{"formula": "rhombohedral Pb4SSeTe2", "sg": "R-3m", "xc": "PBEsol", "computed largest gap near EF [eV]": 0.398, "computed energy gap between occupied and unoccupied states [eV]": 0.398}
{"formula": "K2MnH6", "sg": "Fm-3m", "xc": "rVV10", "computed largest gap near EF [eV]": 2.529, "computed energy gap between occupied and unoccupied states [eV]": 2.529}
{"formula": "MgZnSn3O8", "sg": "Cm", "case": "neutral O vacancy (site 3 of 6), 26-atom cell", "xc": "HSE06", "computed largest gap near EF [eV]": 2.477, "computed energy gap between occupied and unoccupied states [eV]": 2.477}
{"formula": "orthorhombic ordered Ge0.25Si0.75", "sg": "Pmmn", "xc": "DSH", "computed largest gap near EF [eV]": 1.111, "computed energy gap between occupied and unoccupied states [eV]": 1.111}
{"formula": "trigonal HgZn5S6", "sg": "P3m1", "xc": "PBEsol", "computed largest gap near EF [eV]": 0.923, "computed energy gap between occupied and unoccupied states [eV]": 0.923}
{"formula": "rhombohedral Al7As3Sb4", "sg": "R3m", "case": "substitutional P on the As site (site 2 of 3), on 1 of 12 sublattice sites", "xc": "HSE06", "computed largest gap near EF [eV]": 1.129, "computed energy gap between occupied and unoccupied states [eV]": 1.129}
{"formula": "monoclinic ScIn2AlO6", "sg": "C2/m", "xc": "HSE06", "computed largest gap near EF [eV]": 3.244, "computed energy gap between occupied and unoccupied states [eV]": 3.244}
{"formula": "Zn8SeTe7", "sg": "P3m1", "xc": "HSE06", "computed largest gap near EF [eV]": 1.681, "computed energy gap between occupied and unoccupied states [eV]": 1.681}